DFT results

- TiV2Au2C2 (R-3m, No. 166): r2SCAN meta-GGA maximum local magnetic moment 0.48 Bohr magnetons, Js 0.00 T, abs((N_↑ − N_↓)/(N_↑ + N_↓)) at EF 0.00 %, lowest energy among non-FM spin configurations, referenced to FM -8 meV per magnetic atom
- Mn2Si (P4/nmm, No. 129): r2SCAN meta-GGA maximum local magnetic moment 3.50 Bohr magnetons, Js 0.00 T, abs((N_↑ − N_↓)/(N_↑ + N_↓)) at EF 0.00 %, lowest energy among non-FM spin configurations, referenced to FM -241 meV per magnetic atom
- CoRh2Cd (Fm-3m, No. 225): r2SCAN meta-GGA maximum local magnetic moment 2.43 Bohr magnetons, Js 0.75 T, abs((N_↑ − N_↓)/(N_↑ + N_↓)) at EF 82 %, lowest energy among non-FM spin configurations, referenced to FM 206 meV per magnetic atom
- LiMgNiScO4 (P4/mmm): r2SCAN+U maximum local magnetic moment 1.66 Bohr magnetons, Js 0.00 T, lowest energy among non-FM spin configurations, referenced to FM -84 meV per magnetic atom
- ZnMnO2 (Pna21, No. 33): r2SCAN meta-GGA maximum local magnetic moment 3.93 Bohr magnetons, Js 0.00 T, lowest energy among non-FM spin configurations, referenced to FM -121 meV per magnetic atom
- CuO2 (P21/c, No. 14): r2SCAN+U+rVV10 maximum local magnetic moment 0.65 Bohr magnetons, Js 0.00 T, lowest energy among non-FM spin configurations, referenced to FM -14 meV per magnetic atom
- CaCu5V2O12 (C2): r2SCAN meta-GGA (remark: the magnetic order is undecided) maximum local magnetic moment 0.74 Bohr magnetons, Js 0.03 T, abs((N_↑ − N_↓)/(N_↑ + N_↓)) at EF 13 %, lowest energy among non-FM spin configurations, referenced to FM -31 meV per magnetic atom
- Gd8Lu4Al17Si3O45N3 (P1, No. 1): r2SCAN meta-GGA (remark: the magnetic order is undecided) maximum local magnetic moment 6.87 Bohr magnetons, Js 0.00 T, lowest energy among non-FM spin configurations, referenced to FM -1 meV per magnetic atom
- V3(PO4)2 (Pca21): r2SCAN+U (remark: the magnetic order is undecided) maximum local magnetic moment 2.28 Bohr magnetons, Js 0.23 T, lowest energy among non-FM spin configurations, referenced to FM -37 meV per magnetic atom
- V3ON3 (I-4): r2SCAN meta-GGA maximum local magnetic moment 0.81 Bohr magnetons, Js 0.00 T, abs((N_↑ − N_↓)/(N_↑ + N_↓)) at EF 0.00 %
- KRu4Ga2As2 (I4/mmm): r2SCAN+rVV10 (remark: the magnetic order is undecided) maximum local magnetic moment 0.31 Bohr magnetons, Js 0.10 T, abs((N_↑ − N_↓)/(N_↑ + N_↓)) at EF 44 %, lowest energy among non-FM spin configurations, referenced to FM 1 meV per magnetic atom
- Co2NiSi (I-4m2): r2SCAN meta-GGA maximum local magnetic moment 1.54 Bohr magnetons, Js 0.75 T, abs((N_↑ − N_↓)/(N_↑ + N_↓)) at EF 35 %
- MnZn15Ge16As24P8 (P1, No. 1): HSEsol (remark: the magnetic order is undecided) maximum local magnetic moment 4.17 Bohr magnetons, Js 0.04 T
- Ba5Ir2O12 (R-3m, No. 166): r2SCAN meta-GGA maximum local magnetic moment 0.72 Bohr magnetons, Js 0.00 T, lowest energy among non-FM spin configurations, referenced to FM -8 meV per magnetic atom
- Zr3Ni2Zn (Fd-3m, No. 227): r2SCAN meta-GGA (remark: the magnetic order is undecided) maximum local magnetic moment 0.21 Bohr magnetons, Js 0.13 T, abs((N_↑ − N_↓)/(N_↑ + N_↓)) at EF 5 %, lowest energy among non-FM spin configurations, referenced to FM 2 meV per magnetic atom
- Ba3Nb2VO9 (P-3m1): r2SCAN meta-GGA maximum local magnetic moment 1.80 Bohr magnetons, Js 0.00 T, lowest energy among non-FM spin configurations, referenced to FM -97 meV per magnetic atom